Computed values

At the PBEsol on HSE06 geometries level, Cl on O's site next to Mg on Zr's site in monoclinic ZrO2 (P21/c) (charge 0, spin 1/2, on the O site with 3 Zr at a mean 2.09 Å, about C1 symmetry, nucleus: O with 3 Zr at 2.06 to 2.17 Å, 2.56 Å from the atom with the most spin) (remark: this charge is never the stable one; the sign means little, as η is near 1) shows a quadrupole coupling eQVzz/h of ¹⁷O of 1.31 MHz. According to PBEsol on HSE06 geometries, the rhodium interstitial (Rh_i) in monoclinic HfO2 (charge +2, spin 1/2, about Ci symmetry, nucleus: O with 4 Hf at 2.18 to 2.28 Å, 2.61 Å from the atom with the most spin, mean of 2 alike) (remark: the sign means little, as η is near 1) has a quadrupole coupling eQVzz/h of ¹⁷O of -2.05 MHz. According to r²SCAN on HSE06 geometries, the aluminum–nitrogen complex (Al_Zr–N_O) in HfZrO4 (Pc, no. 7) (polar orthorhombic phase, Hf and Zr in alternate (001) planes, charge +3, spin 1/2, on the O site with 1 Hf and 2 Zr at a mean 2.11 Å, about C1 symmetry, nucleus: O with 1 N at 1.35 Å and 2 Hf at 2.22 to 2.30 Å, 1.35 Å from the atom with the most spin) has a quadrupole coupling eQVzz/h of ¹⁷O of -13.0 MHz and a net spin on the atom (in its Voronoi cell) of 0.124 electrons.